Y<sub>2</sub>RuPd (space group P4/mmm) was studied in r2SCAN, where its resistivity times mean free path along worst axis equals 42.5 ×10⁻¹⁶ Ω m².

Within r2SCAN, BaSr<sub>3</sub>Zn<sub>3</sub> (space group R-3m) is found to have a resistivity times mean free path along worst axis of 44.7 ×10⁻¹⁶ Ω m² and a spin polarisation of current of 27 %.

Within r2SCAN, Mn<sub>2</sub>Ir (space group Pnma) is found to have a resistivity times mean free path along worst axis of 29.4 ×10⁻¹⁶ Ω m².

Hf<sub>4</sub>Ni<sub>4</sub>Si<sub>7</sub> (space group I4/mmm) was studied in r2SCAN, where its resistivity times mean free path along worst axis equals 33.6 ×10⁻¹⁶ Ω m².

Zr4Ni3Pt (space group Pmm2) was studied in r2SCAN, where its resistivity times mean free path along worst axis equals 22.0 ×10⁻¹⁶ Ω m².

Within r2SCAN, Nb<sub>4</sub>VGe<sub>3</sub> (space group I4/mcm) is found to have a resistivity times mean free path along worst axis of 36.2 ×10⁻¹⁶ Ω m².

Na<sub>2</sub>AgPbF<sub>6</sub> (space group R3) was studied in r2SCAN, where its resistivity times mean free path along worst axis equals 44.0 ×10⁻¹⁶ Ω m².

Within r2SCAN, BaRhIrB2 (space group I-4m2) is found to have a resistivity times mean free path along worst axis of 50.2 ×10⁻¹⁶ Ω m².